Calculated properties

We ran PBEsol on Hf₂ZrSiO₈ in I-4m2, no. 119 and found that its electron effective mass is 0.58 mₑ.
When LaTaO₄ in Cmmm, no. 65 is calculated with PBEsol, the electron effective mass is 0.79 mₑ.
We ran r²SCAN on Zr2TiSiO8 in Cmmm (-2% uniaxial strain along [100]) (remark: doubtful) and found that its electron effective mass is 1.89 mₑ.
When a sheet of W2Se3S (+3% uniaxial strain along a shortest lattice vector, other dimensions held) is calculated with GFN1-xTB (tight binding), the electron effective mass is 0.42 mₑ.
When Cs₂CaV₄O₁₂ in P4/mmm, no. 123 is calculated with TPSS, the electron effective mass is 2.32 mₑ.
When ordered Sn₀.₇₅Ge₀.₂₅O₂ in P2, no. 3 (+1% axial strain in the [010] direction) is calculated with PBEsol, the electron effective mass is 0.17 mₑ.
We ran PBEsol on Sc₄HfZrO₁₀ in Amm2, no. 38 (remark: doubtful: the differences between the cells may be largely numerical noise or rounding) and found that its electron effective mass is 2.16 mₑ.
When Sr2YInSe5 in Cmc21 (on the lattice of Ba2YInSe5) is calculated with PBEsol, the electron effective mass is 0.19 mₑ.
We ran PBE on Ta2O5 in I4/mmm and found that its electron effective mass is 0.41 mₑ.
When SnHfO₂S in P4/mmm, no. 123 (P = 6 GPa) is calculated with r²SCAN, the electron effective mass is 0.13 mₑ.
When willemite-II Si₃N₄ (+1.5% axial strain in the [111] direction) is calculated with GLLB-SC (remark: doubtful: the k-points may have missed a band edge, or a crossing of bands), the electron effective mass is 0.78 mₑ. In experiments on Si3N4 (amorphous), the electron mass is 0.5 m_e (film, approximate value).
We ran PW91 on CdSiCS in P3m1, no. 156 and found that its electron effective mass is 0.31 mₑ.
When GaAl₅P₃As₃ in P3m1, no. 156 ((0001) in-plane biaxial strain of +2%) is calculated with PBEsol, the electron effective mass is 0.15 mₑ.
When Sr3HfZr2O9 in P4/mmm (+2% uniaxial strain along [001], other dimensions held) is calculated with r²SCAN, the electron effective mass is 0.53 mₑ.
We ran PBE on Al₄PAs₂Sb in Cm, no. 8 (remark: doubtful) and found that its electron effective mass is 0.34 mₑ.
When In2GaAl3N6 in P31c is calculated with PBE, the electron effective mass is 0.17 mₑ.
We ran PBE+U on Mg₂TiGeO₆ in R3, no. 146 ((10-10)-plane biaxial strain: -2.4%, cell clamped out of plane) and found that its electron effective mass is 1.47 mₑ.
When TlSbI₄ in Cmmm, no. 65 is calculated with PBEsol, the electron effective mass is 0.26 mₑ.
We ran LDA on GaB₃N₃As in Cm, no. 8 (P = 2 GPa) and found that its electron effective mass is 0.68 mₑ.
We ran r²SCAN+D3(BJ) on WMo₃S₆Te₂ in Imm2, no. 44 and found that its electron effective mass is 0.51 mₑ.
We ran PBE on Y₂ScGaN₄ in R3m, no. 160 and found that its electron effective mass is 0.30 mₑ.
We ran PBEsol on InAl₂N₃ in Cc, no. 9 ((010)-plane biaxial strain: +1.5%, cell clamped out of plane) and found that its electron effective mass is 0.22 mₑ.
We ran PBE on Cu2InAlO4 in P-3m1 and found that its electron effective mass is 0.52 mₑ.
When PbSnO₃ in Pm-3m, no. 221 (P = 5 GPa) is calculated with LDA (VWN), the electron effective mass is 0.27 mₑ.